| compound | space group | system | expt. | method | computed band gap [eV] |
|---|---|---|---|---|---|
| LaSrPdAg | Amm2 | - | - | DFT-HSE06 | 0.00 |
| rutile SnO2 | P42/mnm | -1.2% biaxial strain in the (100) plane | unstrained SnO2 (P42/mnm): band gap = 3.47 eV (298 K) | DFT-r2SCAN | 1.91 |
| Al2 Cu1 Mo1 | P4/mmm | - | - | OFR2 | 0.00 |
| Ni1 V5 | Cmmm | under an applied pressure of 1.5 GPa | - | N12 | 0.00 |